We ran RPBE//rev-vdW-DF2 on the surface reaction RuCl₄(ads) + AlH₂(ads) → AlH₂Cl(ads) + RuCl₃(ads) on Ru(0001) (remark: further bonds break past the saddle) and found that its reaction barrier referenced to the separately adsorbed reactants is 0.49 eV.
When CH2CH(CH2)O* + O* -> CH2CH(CH)O* + OH* on Ir (211) is calculated with optB88-vdW//rev-vdW-DF2 (remark: the same calculation in rev-vdW-DF2 missed its lab check), the reaction barrier referenced to the separately adsorbed reactants is 1.69 eV.
When the reaction Rh(cod)(Cp)* + O* → Rh(cyclo[CCHCHCHCH])(cod)* + OH* on Rh(211) (cod: 1,5-cyclooctadiene) is calculated with r2SCAN+rVV10//rev-vdW-DF2 (remark: the same calculation in rev-vdW-DF2 missed its lab check; the slab's lower magnetic state isn't used), the reaction barrier referenced to the separately adsorbed reactants is 1.26 eV.
When the reaction of adsorbed HCOOH with adsorbed F to give adsorbed HCOO and adsorbed HF on Mo(110) pre-covered with 10.7 F atoms per nm² (slab cell with a surface area of 1.12 nm²) is calculated with RPBE//rev-vdW-DF2 (remark: the layer rearranges into a higher form than its reference, and a lower one may exist; the layer has a lower arrangement that the search missed), the reaction barrier referenced to the separately adsorbed reactants is 0.68 eV.
We ran rev-vdW-DF2 on CH3C(CH)NC(CH3)NC(CH2)CH2* + O* -> CH3C(C)NC(CH3)NC(CH2)CH2* + OH* on Cu (111) (remark: this method missed its lab check) and found that its reaction barrier referenced to the separately adsorbed reactants is 1.28 eV.
We ran optB88-vdW//rev-vdW-DF2 on CH2CO* + O* -> CHCO* + OH* on Co (0001) (remark: the same calculation in rev-vdW-DF2 missed its lab check) and found that its reaction barrier referenced to the separately adsorbed reactants is 1.11 eV.
We ran r2SCAN+rVV10//rev-vdW-DF2 on the reaction MoCl4* + SiH3* → MoCl3* + SiH3Cl* on Si-terminated hexagonal MoSi2(10-11) (remark: the same calculation in rev-vdW-DF2 missed its lab check; the surface itself rearranges; a much lower path may exist; further bonds break past the saddle) and found that its reaction barrier referenced to the separately adsorbed reactants is 1.91 eV.